First-principles data

Crystal & Space group & Functional & Remark & Heat of formation [eV/atom] \\
\hline
sodium barium gallium fluoride NaBaGaF6 & P312, #149 & r2SCAN+D3(BJ) & doubtful: it includes the strain energy of another functional's geometry & -3.4 \\